## Cs2Pt3US6 (space group Fmmm)
r²SCAN+rVV10 and PBEsol+U results
ω_LO,max: 346 cm-1

## TlFeI3 (space group Pnma)
r²SCAN+U+rVV10 and PBEsol+U results
ω_LO,max: 190 cm-1